DFT results

## monoclinic HfO2 (space group P21/c), Sn on Hf's site next to interstitial H, net spin 0 μB at charge +1 and 1 μB at charge 0
DD-r²SCAN results
remark: one charge is never the lowest (negative U)
(+/0) CTL above the VBM: 5.02 eV
(+/0) CTL below the CBM: 1.56 eV

## Si–O bond scission in Si(OH)₃-OSiH₃, a molecular model of SiO₂, via acidic hydrolysis with H₃O⁺ in water, explicit solvation by 6 further H2O, 1 mol dm⁻³ etchant, by an associative mechanism
PBE0-D3(BJ)/SMD//B3LYP-D4 results
remark: this method missed its lab check; the change with temperature is unreliable; probably too high, as the hydronium must stay beside the bond
lg(k/s⁻¹) per bond from Eyring theory at 80 °C and c(etchant) = 1 mol/L: 0.4
lg(k/s⁻¹) per bond from Eyring theory at 160 °C and c(etchant) = 1 mol/L: 0.9

## InAl3As4 (space group P-43m), Ni on Al's site, an ordered alloy
r2SCAN results
dNN(Ni–As) at q = 0: 2.37 Å
Δr(Ni) from the lattice site, q = 0: 0.01 Å
dNN(Ni–As) at q = -1: 2.37 Å
Δr(Ni) from the lattice site, q = -1: 0.12 Å
dNN(Ni–As) at q = -2: 2.35 Å
Δr(Ni) from the lattice site, q = -2: 0.01 Å

## bare Pt(111), Ga atom (in C2H6Ga; bonded to 2 C, and to 3 Pt of the surface) of the adsorbed product of the step GaMe3 → GaMe2* + Me*, coverage 0.94 per nm²
r²SCAN on r²SCAN+rVV10 geometries results
remark: the program warned about the relaxation's electronic state; the product may have lower forms
Q_Bader of Ga (ground state): 1.11 e
Bader charge on Ga in the core-hole state, including the charge of the hole: 1.23 e
core-hole-induced increase in the adsorbate's Bader electron count (overestimates CT): 0.79

## gas-phase dissociative ionization e⁻ + Pt(OH)(acac) → Pt(acac)⁺ + OH + 2 e⁻, acac: acetylacetonato
PBE0-D3(BJ)//ωB97X-D3(BJ) results
remark: not checked against measurements
thermochemical reaction threshold ΔE(0 K): 10.51 eV

## cubic yttrium(III) oxide (space group Ia-3, cubic), Ga in an interstitial position, in the most stable geometry along its diffusion pathway
r2SCAN results
remark: not checked against measurements
lowest principal value of the defect elastic dipole, q = +3, Fermi energy at the valence-band maximum (expansion positive): 12.9 eV
middle principal elastic dipole moment at charge +3, Fermi level at VBM (sign convention: positive expands the crystal): 14.8 eV
most positive principal value of the elastic dipole tensor for charge state +3, Fermi level pinned at the VBM (positive for an expansive defect): 18.0 eV

## initially adsorbate-free Al(111) slab with O added at an areal density of 14.5 nm⁻², recoil ejection of Al from the surface, θ = 0° kick along the outward normal to Al, anchored by 9 Al-Al and 3 Al-O bonds, 0.72 Å below the highest atom, 0.83 nm² cell, 0 K
r²SCAN+rVV10 on r²SCAN geometries results
remark: the same calculation in r2SCAN missed its lab check on differences between elements' cohesive energies
unrelaxed removal energy of neutral Al (all atoms fixed): 8.24 eV

## hydroxylated α-Al₂O₃(0001) surface bearing 15.3 bridging OH per nm², reaction O-Ti(OiPr)3* + H2O → O-Ti(OH)(OiPr)2* + iPrOH (co-reactant's ligand exchange; following O-H* + Ti(OiPr)4 → O-Ti(OiPr)3* + iPrOH; the grafted Ti is bonded to one O and two OH of the surface), periodic cell with a 1.37 nm² cross section
r²SCAN+rVV10 results
remark: charges from the smooth valence density
Bader charge on the reacting Ti atom in the transition state: 2.31 e
Bader charge on the reacting H atom in the transition state: 0.65 e

## MgZn₃Se₄ (space group P-43m, cubic), Rh atom occupying a Mg lattice site, chemically ordered alloy, growth conditions giving the lowest formation energy, Δμ(Rh) = -0.02 eV, Δμ(Mg) = -2.1 eV with respect to elemental Rh and Mg
r²SCAN with HSE06 band edges results
remark: not checked against measurements
defect formation energy of the +2 charge state for EF at the valence band edge: 0.55 eV
defect formation energy of the +1 charge state for EF at the valence band edge: 0.84 eV
defect formation energy of the 0 charge state for EF at the valence band edge: 1.50 eV
defect formation energy of the -1 charge state for EF at the valence band edge: 3.66 eV
defect formation energy of the -2 charge state for EF at the valence band edge: 7.14 eV
E_form (EF at midgap): 1.50 eV

## SiO2 on the polar faces of 4H-SiC, C atom (bonded to 3 Si at 1.85 to 1.86 Å and 1 Sb at 2.16 Å; bonded to the added Sb; 1.4 Å into the 4H-SiC from the interface at the Si face (0001) of 4H-SiC) at a Si dangling bond (backed by three C) with Sb in place of the Si (charge 0; 0.3 Å into the 4H-SiC from the interface at the Si face (0001) of 4H-SiC) in a stack
r²SCAN ΔSCF on HSE06 geometries results
remark: atoms' shifts narrowly missed their lab check; one small model of the interface
C 1s XPS peak shift toward higher binding energy relative to the mean line inside defect-free 4H-SiC: -0.18 eV

## gas-phase reaction AlMeCl2(NH2Me) → AlMeCl2 + MeNH2
ωB97M-V//PBE0-D3(BJ) results
remark: this method missed its lab check
ΔG_rxn at 700 K and 1 bar: 31 kJ mol⁻¹

## beta-Ga2O3 (space group C2/m), Se on O's site, on the O site with 3 Ga neighbours at a mean 1.91 Å, net spin 1 μB at charge +1 and 0 μB at charge 0
HSE06 results
remark: one charge is never the lowest (negative U); such energies were too low in their lab check
vertical transition energy for radiative electron capture, initial charge state +1: 1.64 eV
vertical photoionization energy for electron emission from charge state 0: 3.70 eV

## non-crystalline In–Ga–Zn oxide with [In]:[Ga]:[Zn] = 3:1:1, O atom (bonded to 4 In at 2.08 to 2.28 Å), defect-free, melt-quenched sample 8
HSE06 on r²SCAN geometries results
remark: such values missed their lab check; a learned potential made the glass
¹⁷O QCC (C_Q): -1.30 MHz

## reactant complex (RC) of the protolysis HfF₄(g) + H₂O₂(g) → Hf(OOH)F₃(g) + HF(g), singlet spin state
r²SCAN-D4//ωB97X-D3(BJ) results
remark: not checked against measurements
ΔH(298 K) relative to separated reactants: -73.2 kJ mol⁻¹

## Ga at the Al site near the Al₀.₂₅Ga₀.₇₅N(0001) interface with Al₂O₃ on top, N-face (000-1) Al₀.₂₅Ga₀.₇₅N/a-Al₂O₃ interface 2, site 3.1 Å into the Al₂O₃, bonded to 4 O
HSE06 results
remark: one site in one model
net spin polarization N↑ − N↓ in charge state 0: 0.00 μ_B
distance from the Ga atom to its nearest bonded neighbor, O, in the 0 charge state: 1.765 Å
intrinsic atomic orbital (IAO) partial charge of Ga in charge state 0: 1.17 e

## A-type lanthanum(III) oxide, complex formed by a F atom occupying an O lattice site and an O vacancy defect, charge -2, spin 3/2, on the O site with 6 La at a mean 2.73 Å and the O site with 4 La at a mean 2.39 Å, about Cs symmetry, nucleus: O with 4 La at 2.35 to 2.46 Å, 5.98 Å from the atom with the most spin
HSE06 results
remark: the ground state is unsure
smallest-magnitude principal value of the ¹⁷O hyperfine tensor: -2.35 MHz
intermediate-magnitude principal value of the ¹⁷O hyperfine tensor: -2.38 MHz
largest-magnitude principal value of the ¹⁷O hyperfine tensor: -3.16 MHz
core-polarisation term of the isotropic ¹⁷O HFCC: 0.14 MHz